crystal & symmetry & system & method & volume [Å³/atom] \\
\hline
ordered W₀.₂₅Mo₀.₇₅ & P2/m & -1.5% (001) biaxial strain & PBEsol & 15.2 \\
KNbS₃ & R3m & - & MACE-MPA-0+D3(BJ) (machine-learned potential) & 23.2 \\